{"compound": "rhombohedral Ba2LaTaO6", "space_group": "R-3", "method": "HSE06", "calculated band gap E_g [eV]": 5.19}
{"compound": "La3P2Te", "space_group": "Immm", "method": "HSE06", "formation energy from the elements [eV per atom]": -1.84}
{"compound": "LaAuZnGa2", "space_group": "I-4m2", "system": "on the lattice of LaCuZnGa2", "method": "HSE06", "D(E) averaged from about 0.2 eV below to about 0.2 eV above E_F [states/eV per atom]": 0.293}
{"compound": "tetragonal AgAuSn2", "space_group": "P4/mmm", "method": "WC", "formation energy from the elements [eV per atom]": 0.02}
{"compound": "monoclinic Ga3AlN3As", "space_group": "Pm", "system": "+1.2% biaxial strain in the (001) plane", "method": "HSE06", "strain energy E_s [meV atom⁻¹]": 3.492, "average in-plane stress (tensile positive) [GPa]": 3.406}
{"compound": "orthorhombic CuIr3", "space_group": "Cmmm", "system": "-1.2% uniaxial strain along [100]", "method": "PET-OMat-S (machine-learned potential)", "strain energy E_s [meV atom⁻¹]": 1.886, "σ_uniaxial (tensile > 0) [GPa]": -3.686}
{"compound": "tetragonal BaMg2Cu2", "space_group": "I4/mmm", "system": "-1.5% uniaxial strain along [001]", "method": "r²SCAN", "D(E) averaged from about 0.2 eV below to about 0.2 eV above E_F [states/eV per atom]": 0.550}
{"compound": "L12 FePd3", "space_group": "Pm-3m", "system": "+4.5% biaxial strain in the (110) plane, other dimensions held", "method": "MEAM (force field)", "lowest zone-center optical phonon frequency (negative if imaginary) [1/cm]": 88.64}
{"compound": "cubic Ba2TlTaO6", "space_group": "Fm-3m", "system": "-1.6% uniaxial strain along [001]", "method": "PBEsol", "remark": "without LO-TO splitting", "highest Γ-point phonon frequency [1/cm]": 812}
{"compound": "Zr2S3Te", "space_group": "Pm", "method": "rVV10", "calculated band gap E_g [eV]": 0.00}
{"compound": "L12 ZrIr3", "space_group": "Pm-3m", "method": "PET-OMAD-S (machine-learned potential)", "Hill shear modulus [GPa]": 150.2, "isotropic Young's modulus in the Voigt–Reuss–Hill (VRH) scheme [GPa]": 378.4, "elastic modulus C11 [GPa]": 404.1, "elastic modulus C12 [GPa]": 191.8, "elastic modulus C44 [GPa]": 189.4, "isotropic Poisson ratio (VRH)": 0.260}
{"compound": "rhombohedral Ba2Pt3", "space_group": "R-3m", "method": "HSE06", "lowest zone-center optical phonon frequency (negative if imaginary) [1/cm]": 42.69}